Computed values

rev-vdW-DF2 predicts that hexagonal SrAlSi [No. 187] has a formation energy from the elements of -0.45 eV per atom.
r2SCAN+rVV10 gives orthorhombic Na5Bi4 [No. 71] a formation energy from the elements of -0.39 eV per atom.